r2SCAN predicts that FeHfRuSc (space group F-43m) has a Sc 3d orbital occupancy per atom of 1.9, an occupied Sc 3d band center relative to the Fermi level of -1.83 eV, a Hf 5d orbital occupancy per atom of 3.0, an occupied Hf 5d band center relative to the Fermi level of -2.09 eV, a Fe 3d orbital occupancy per atom of 7.0 and an occupied Fe 3d band center relative to the Fermi level of -1.06 eV.
r2SCAN predicts that Cu4ScTe4 (space group I-42m) has a Cu 3d orbital occupancy per atom of 9.8, an occupied Cu 3d band center relative to the Fermi level of -2.31 eV, a Sc 3d orbital occupancy per atom of 2.0, an occupied Sc 3d band center relative to the Fermi level of -2.20 eV, a Te 5s orbital occupancy per atom of 1.8 and an occupied Te 5s band center relative to the Fermi level of -11.30 eV.